formula & symmetry & system & functional & remark & result \\
\hline
Sn3MgO4 & - & sheet, -0.75% biaxial strain in its plane & PBE+D3(BJ) & doubtful & electron affinity (EA) 2.0 eV \\
iron palladium & Pm3̄m & - & DFT-PBE & not the ground state; without LO-TO splitting & highest optical phonon frequency at Γ 170 cm⁻¹ \\
wurtzite indium(III) antimonide & - & shear strain of +2.25% between the [0001] and [112̄0] directions & DFT-r2SCAN & - & E_strained − E_unstrained 0.928 meV per atom; shearing stress (τ) 0.384 GPa \\
HfSn₃S₈ & P3̄m1 & lattice fixed to that of HfSn₃Se₈ & PBE+D3(BJ) & - & mean NN distance 2.612 Å; average nearest-neighbor distance at the 3-coordinate S site 2.620 Å \\